DFT results

Q: What does r2SCAN on HSE06 geometries give for substitutional Zn adjacent to substitutional Zn (Zn(Si)–Zn(Si)) in silicon (charge +1, spin 1/2, about C2h symmetry, nucleus: Si with 4 Si at 2.35 to 2.36 Å, 3.82 Å from the atom with the most spin, mean of 2 alike) (remark: probably depends on the cell's size; sensitive to the k-mesh; the isotropic part lacks core polarization)?
A: The isotropic ²⁹Si hyperfine coupling a is -5.34 MHz and the axial ²⁹Si hyperfine coupling b (A∥ = a + 2b) is -2.24 MHz.

Q: What does HSE06 give for a Si vacancy adjacent to N replacing C (V(Si)–N(C)) in 4H-silicon carbide (4H polytype, charge -1, spin 1, on the hexagonal site of C and the quasi-cubic site of Si, about Cs symmetry, nucleus: Si with 4 C at 1.82 to 1.90 Å, 1.82 Å from the atom with the most spin, mean of 2 alike, the higher in isotropic coupling's size of 2 such) (remark: the isotropic part lacks core polarization)?
A: The isotropic ²⁹Si hyperfine coupling a is 14.6 MHz and the axial ²⁹Si hyperfine coupling b (A∥ = a + 2b) is -0.30 MHz.

Task: estimate the PBEsol on HSE06 geometries result for interstitial Fe (Fe(i)) in beta-silicon nitride (charge +2, spin 2, about Ci symmetry, nucleus: Si with 4 N at 1.72 to 1.78 Å, 3.47 Å from the atom with the most spin, mean of 2 alike, the 2nd highest in isotropic coupling's size of 3 such) (remark: the isotropic part lacks core polarization).
Answer: isotropic ²⁹Si hyperfine coupling a -0.60 MHz and axial ²⁹Si hyperfine coupling b (A∥ = a + 2b) -0.35 MHz

Q: What does PBEsol on HSE06 geometries give for Mg on Si's site next to interstitial F in α-quartz SiO2 (P3221) (charge -2, spin 1/2, about C1 symmetry, nucleus: Si with 4 O at 1.64 to 1.69 Å and 1 F at 1.77 Å, 1.67 Å from the atom with the most spin) (remark: the isotropic part lacks core polarization)?
A: The isotropic ²⁹Si hyperfine coupling a is 35.3 MHz and the axial ²⁹Si hyperfine coupling b (A∥ = a + 2b) is -0.82 MHz.